Compound & System & Functional & Modulus of the imaginary frequency ω‡ [cm-1] & sum of Hirshfeld atomic charges Σq over the fragment from reactant 1 [e] \\
\hline
the transition state of the gas-phase protolysis WOCl3F + HF → WOCl2F2 + HCl & singlet path & ωB97X-D3(BJ) & 380 & -0.01 \\